At the HSE06 hybrid DFT level, a Zn-on-Cd substitution (site 4 of 6) in Cd6HgSe7 (R3m) (1 of 18 replaced) shows a calculated widest gap near the Fermi level of 1.010 eV and a calculated gap between filled and empty levels of 1.010 eV.
At the DFT-LDA level, the CsInBr3(110) surface (Fm-3m) (16.1 Å thick film) shows an electron affinity of 4.66 eV.
According to optB88-vdW, a Sb-on-Ti substitution in a sheet of HfZrTi2S8 (1 of 6 replaced) (remark: doubtful: it includes the strain energy of another functional's geometry) has a substitution energy of 4.43 eV.
According to r2SCAN meta-GGA, a Ta-on-Pt substitution (4-fold site) in Pt2Si (P31m) (1 of 18 replaced) (remark: doubtful: it includes the strain energy of another functional's geometry) has a substitution energy of 1.78 eV.
According to MACE-MPA-0 (machine-learned potential), PtGaGe (F-43m) (remark: without LO-TO splitting) has a top optical phonon of 160 cm-1.
According to mBEEF, CuNb2Sb3 (P-4m2) has a density of states within about 0.4 eV of the Fermi level of 0.558 states/eV per atom.
At the r2SCAN meta-GGA level, Zr2TaGe6 (C222) shows a density of 8.522 g/cm³, a mean distance to the nearest neighbour of 2.715 Å, a lattice constant a of 5.066 Å, a lattice constant b of 8.833 Å, a lattice constant c of 6.960 Å and a mean distance from Zr to its 10 nearest neighbours of 2.869 Å.
At the HSE06 hybrid DFT level, a neutral Bi-site vacancy in RbMgBi (P4/nmm) (24-atom supercell) shows a calculated widest gap near the Fermi level of 0.594 eV and a calculated gap between filled and empty levels of 0.000 eV.